Simulation summary

| Compound | System | Theory | Remark | Result |
|---|---|---|---|---|
| hydroxylated monoclinic HfO2(-111), with 2.3 terminal OH and 2.3 bridging OH per nm² | C atom (bonded to 2 O and C, and to O of the surface) of intact adsorbed CF3COOH, coverage 0.76 per nm² | PBEsol ΔSCF on r2SCAN+rVV10 geometries | its lab check passed, but had no case like this; at best metastable, as a reacted form is lower; a bond of the surface opens | core-level C 1s binding energy (from the vacuum level of the adsorbate-free surface, calibrated to one measured line) 294.37 eV |
| a-SiO₂ with CH₃ bonded to surface Si at 4.1 groups/nm² | C atom (in a molecule with no bond to the surface; bonded to 3 H and C; one of 2 alike) of intact adsorbed Hf(MeCp)2Me(OMe), adsorbed at a surface density of 0.69 × 10¹⁴ per cm² | PBEsol ΔSCF on r2SCAN+rVV10 geometries | its lab check passed, but had no case like this; one small patch, and a learned potential made the glass | core-level C 1s binding energy (from the vacuum level of the adsorbate-free surface, calibrated to one measured line) 289.59 eV |
| pristine molybdenum (110) substrate | C atom (in CO; bonded to O, and to 3 Mo of the surface) of reacted CO2 (split into O (on Mo) and CO (on Mo)), adsorbed at a surface density of 0.89 × 10¹⁴ per cm² | PBEsol ΔSCF on r2SCAN+rVV10 geometries | other products may be lower | core-level C 1s binding energy (from the Fermi level, calibrated to one measured line) 284.92 eV |
| bare Ru(0001) | C atom (bonded to H and 2 C, and to 2 Ru of the surface; one of 2 alike) of intact adsorbed (2,4-dimethylpentadienyl)(ethylcyclopentadienyl)ruthenium, coverage 0.99 per nm² | PBEsol ΔSCF on r2SCAN+rVV10 geometries | its lab check passed, but had no case like this; partly dissociated, with a bond stretched by over 18% | core-level C 1s binding energy (from the Fermi level, calibrated to one measured line) 284.84 eV |